According to r2SCAN, orthorhombic intermetallic ZrIrBe (space group No. 51) has a ΔH_f of -0.80 eV per atom. According to r2SCAN, orthorhombic intermetallic Th2Ir4Ga3 (space group No. 64) has a bulk elastic modulus of 172 GPa. At the the study of a defect in HSE06 (with r²SCAN's lattice and size correction) level, a vanadium-for-Sc substitution in monoclinic ordered Sc0.125Ga0.875N (space group No. 8) shows an E_C − E_D (HSE06) of 1.33 eV and a HSE06 energy separation between the deepest defect level and the nearest band edge of 1.33 eV. At the r2SCAN level, HfZr (space group P4/mmm) (no spin) shows a calculated energy gap of 0.00 eV. At the r²SCAN+rVV10 level, the (131) surface of Zr2Al3 (space group Fdd2) shows a surface energy γ of 2.12 J/m². At the r2SCAN level, the (110) surface of MgZnSe2 (space group I-42d) shows a surface energy γ of 0.48 J/m². At the r2SCAN level, rhombohedral intermetallic Fe7Ga3 (0001) (space group No. 166) (slab: large) shows a r²SCAN adsorption energy of COOH of -1.11 eV, a r²SCAN adsorption energy of HCOO of -2.36 eV and an E_ads(COOH) − E_ads(HCOO) (r2SCAN) of 1.251 eV. According to r²SCAN+rVV10, Sc3GaO6 (space group Ia-3) (no spin) has a ΔH_f of -3.43 eV per atom. At the r²SCAN+rVV10 level, hexagonal cesium thorium selenide CsThSe2 (0001) (space group No. 194) shows a surface energy γ of 0.47 J/m². At the r²SCAN+rVV10 level, a neutral Ag vacancy in AgMg2InSe4 (space group Pmn21) (Ag-rich) shows an energy of formation of 1.41 eV. At the r2SCAN level, cubic intermetallic NaIn (2 1 0) (space group No. 227) (remark: perhaps lowered by a distortion) shows a surface energy γ of 0.50 J/m². According to r²SCAN, from the Fermi surface, rhombohedral intermetallic Ni3Al13 (space group No. 161) has a directionally averaged Drude plasma energy of 3.26 eV. At the r2SCAN level, orthorhombic intermetallic Co47PdGa16 (space group No. 42) shows a mass per unit volume of 8.99 g/cm³, an energy relative to competing phases of 88 meV/atom, a crystal binding energy relative to isolated atoms of 4.27 eV per atom and a total DOS at the Fermi energy of 0.85 per eV per atom. According to r2SCAN, hexagonal intermetallic CaPd2Cu3 (11-22) (space group No. 191) has a surface energy γ of 1.51 J/m². At the DD-r²SCANH with spin-orbit coupling level, wolframite indium orthotantalate shows a calculated energy gap of 6.22 eV. At the r2SCAN level, trigonal intermetallic Ti3Cu4Al2 (space group No. 164) (no spin) shows a ΔH_f of -0.26 eV per atom.